Ir1 Mg5 Pd4 (P4/mmm, tetragonal), Ir-193 Moessbauer spectrometry by DFT (r2SCAN) → isomer shift against Ir metal (Ir) -0.39 mm/s
In1 Ir1 O8 Sc2 (Cmmm, orthorhombic), Ir-193 Moessbauer spectrometry by DFT (r2SCAN) → isomer shift against Ir metal (Ir) 1.45 mm/s
Br6 Ir1 K1 Li1 (P-31c, trigonal), Ir-193 Moessbauer spectrometry by r2SCAN+rVV10 → isomer shift against Ir metal (Ir) -1.26 mm/s
Cu4 Ir1 Sc5 (P4/mmm, tetragonal), Ir-193 Moessbauer spectrometry by DFT (r2SCAN) → isomer shift against Ir metal (Ir) 1.34 mm/s
Ir1 La1 Ti1 (P4/nmm, tetragonal), Ir-193 Moessbauer spectrometry by DFT (r2SCAN) → isomer shift against Ir metal (Ir) 2.66 mm/s
Ir1 Ni3 Rh4 (C2/m, monoclinic), Ir-193 Moessbauer spectrometry by DFT (r2SCAN) → isomer shift against Ir metal (Ir) 0.75 mm/s
Sc4IrPd3 (P4/mmm), 193Ir Mössbauer spectrum by DFT (r2SCAN) → isomer shift against Ir metal (Ir) 1.33 mm/s
Ca2 Ga4 Ir1 Ni3 (P-4m2, tetragonal), Ir-193 Moessbauer spectrometry by DFT (r2SCAN) → isomer shift against Ir metal (Ir) 0.30 mm/s
Ir1 O6 Pt1 Zn1 (P-31c, trigonal), Ir-193 Moessbauer spectrometry by DFT (r2SCAN) → isomer shift against Ir metal (Ir) 0.57 mm/s
Zr9Mo4Ir (P63/mmc), 193Ir Mössbauer spectrum by DFT (r2SCAN) → isomer shift against Ir metal (Ir) 3.18 mm/s
Cu2 Ir1 Ni6 (C2/m, monoclinic), Ir-193 Moessbauer spectrometry by DFT (r2SCAN) → isomer shift against Ir metal (Ir) 1.27 mm/s
Ir1 La8 Rh5 (I-4, tetragonal), Ir-193 Moessbauer spectrometry by DFT (r2SCAN) → isomer shift against Ir metal (Ir) 2.98 mm/s